DFT results

According to r²SCAN, an extra N atom in amorphous WSi2 (in one cell, at the highest saddle of the easiest endless path, with nearby atoms Si 1.75, Si 1.77, W 1.98 Å away) (remark: a learned potential made the glass; no mode is imaginary here, as the unstable one also moves the host) has a vibrational frequency of N in the fixed host (lowest of three modes) of 273 cm⁻¹, a vibrational frequency of N in the fixed host (middle of three modes) of 465 cm⁻¹ and a vibrational frequency of N in the fixed host (highest of three modes) of 749 cm⁻¹.
At the r2SCAN-D4//ωB97X-D3(BJ) level, the gas-phase dissociative electron attachment e⁻ + CF3C≡CH → CF3⁻ + C2H (parent molecule: 3,3,3-trifluoropropyne) (remark: not checked against measurements) shows a thermochemical threshold energy at 0 K of 3.59 eV.